Calculated properties

non-crystalline Ga-Zn oxide of metal composition Ga:Zn = 1:2, Ga atom (bonded to 4 O; 2.59 Å from the defect) at interstitial H (charge +1; as a hydroxyl; nearest metals Zn at 2.3 Å, Zn at 2.4 Å, Ga at 2.6 Å, Zn at 2.7 Å and Zn at 3.1 Å)
functional: LAK on r2SCAN geometries
remark: such values missed their lab check; a learned potential made the glass; includes a lasting rearrangement of the glass; the sign means little, as η is near 1
⁷¹Ga C_Q: -18.0 MHz